Calculated properties

- triclinic C<sub>7</sub>H<sub>6</sub>FN<sub>3</sub>O<sub>4</sub>S<sub>2</sub> in P1, triclinic, (001) biaxial strain, ε = +1.2%: rVV10 energy difference ΔE with respect to the unstrained lattice 0.073 meV atom⁻¹, average in-plane normal stress (+ tensile, − compressive) 0.265 GPa
- tetragonal MoPd<sub>4</sub> in I4/m, tetragonal, (001) biaxial strain, ε = +2%: MEAM (force field) energy difference ΔE with respect to the unstrained lattice 5.567 meV atom⁻¹, average in-plane normal stress (+ tensile, − compressive) 2.819 GPa
- tetragonal K<sub>4</sub>WO<sub>5</sub> in I4, tetragonal, (110) biaxial strain, ε = -1%: Hartree-Fock (remark: doubtful: the cells may differ in a second way, such as a distortion that only some of them made, so their differences needn't come from the stated change) energy difference ΔE with respect to the unstrained lattice -0.704 meV atom⁻¹, average in-plane normal stress (+ tensile, − compressive) -0.370 GPa
- rhombohedral BaBiO3 in R-3, -1% uniaxial strain along [0001]: DFT (PBEsol) energy difference ΔE with respect to the unstrained lattice 0.706 meV atom⁻¹, σ<sub>uniaxial</sub> (tensile > 0) -1.246 GPa, density of states within about 0.2 eV of the Fermi energy 0.091 states/eV per atom
- monoclinic InGa<sub>3</sub>N<sub>3</sub>Sb in Cm, monoclinic, (001) biaxial strain, ε = +2.4%: SevenNet-l3i5 (machine-learned potential) energy difference ΔE with respect to the unstrained lattice 3.168 meV atom⁻¹, average in-plane normal stress (+ tensile, − compressive) 1.055 GPa
- trigonal W<sub>2</sub>S<sub>2</sub>SeTe in P3m1, trigonal, (0001) biaxial strain, ε = -2%: MACE-MPA-0+D3(BJ) (machine-learned potential) energy difference ΔE with respect to the unstrained lattice 11.20 meV atom⁻¹, average in-plane normal stress (+ tensile, − compressive) -4.601 GPa
- monoclinic niobium diarsenide in C2/m, monoclinic, +2.4% biaxial strain parallel to (001), zero out-of-plane strain: PET-OMat-S (machine-learned potential) energy difference ΔE with respect to the unstrained lattice 17.27 meV atom⁻¹, average in-plane normal stress (+ tensile, − compressive) 5.724 GPa
- monoclinic ordered Mg<sub>0.25</sub>Hg<sub>0.75</sub>Se in Pc, monoclinic, uniaxial strain ∥ [001]: +2%, transverse dimensions constant: PET-OMAD-S (machine-learned potential) energy difference ΔE with respect to the unstrained lattice 2.509 meV atom⁻¹, σ<sub>uniaxial</sub> (tensile > 0) 1.416 GPa
- MoReSe4, sheet, +1% uniaxial strain along a shortest lattice vector: PET-OMat-S (machine-learned potential) energy difference ΔE with respect to the unstrained lattice 0.488 meV atom⁻¹, 2D uniaxial stress σ (positive in tension) 0.539 N/m
- tetragonal germanium in P4<sub>3</sub>2<sub>1</sub>2, tetragonal, (100) biaxial strain, ε = +1.5%: GFN1-xTB (tight binding) energy difference ΔE with respect to the unstrained lattice 3.664 meV atom⁻¹, average in-plane normal stress (+ tensile, − compressive) 1.699 GPa
- Ga5As2Sb3 in R3m, +1.5% biaxial strain in the (0001) plane, other dimensions held: CHGNet 0.3.0 (machine-learned potential) energy difference ΔE with respect to the unstrained lattice 2.668 meV atom⁻¹, average in-plane normal stress (+ tensile, − compressive) 0.999 GPa
- huanzalaite (magnesium tungstate), +1% biaxial strain parallel to (001), zero out-of-plane strain: SevenNet-0 (machine-learned potential) energy difference ΔE with respect to the unstrained lattice 1.904 meV atom⁻¹, average in-plane normal stress (+ tensile, − compressive) 2.597 GPa
- stannite copper cadmium germanium selenide, -2.4% [110] uniaxial strain: r2SCAN meta-GGA energy difference ΔE with respect to the unstrained lattice 3.159 meV atom⁻¹, σ<sub>uniaxial</sub> (tensile > 0) -1.757 GPa
- trigonal RaSb<sub>2</sub>O<sub>6</sub> in P-31m, trigonal, +3% biaxial strain parallel to (0001), zero out-of-plane strain: r2SCAN meta-GGA energy difference ΔE with respect to the unstrained lattice 25.78 meV atom⁻¹, average in-plane normal stress (+ tensile, − compressive) 8.205 GPa
- rhombohedral AgNi<sub>8</sub>In<sub>3</sub> in R3m, rhombohedral, +1.5% biaxial strain parallel to (10-10), zero out-of-plane strain: PET-OMat-S (machine-learned potential) energy difference ΔE with respect to the unstrained lattice 5.503 meV atom⁻¹, average in-plane normal stress (+ tensile, − compressive) 4.113 GPa
- rhombohedral Cu<sub>2</sub>NbVO<sub>6</sub> in R3, rhombohedral, -3% [0001] uniaxial strain: r2SCAN meta-GGA energy difference ΔE with respect to the unstrained lattice 4.785 meV atom⁻¹, σ<sub>uniaxial</sub> (tensile > 0) -4.493 GPa